When MoPt [Pmma, no. 51] is calculated with DFT-PBE (remark: doubtful: it includes the strain energy of another functional's geometry), the E_form is -0.32 eV per atom.